DFT results

DFT (r2SCAN) predicts that ordered Mg$_{0.5}$Zn$_{0.5}$NH$_{2}$F in #4 has a self-trapping energy E$_{ST}$ of a hole of 1.01 eV and a hole polaron level above the VBM of 2.41 eV.
DFT (r2SCAN) predicts that N16 Sn1 Zr11 in #6 has a B$_{0}$ of 202 GPa.
DFT (r2SCAN) gives N3 O2 Sc5 in #71 a formation enthalpy of -2.66 eV/atom.
DFT (r2SCAN) gives a (01$\bar{1}$8) slab of ordered HfTa$_{0.5}$Nb$_{0.5}$C$_{2}$ in #166 a surface energy γ of 1.71 J/m^2.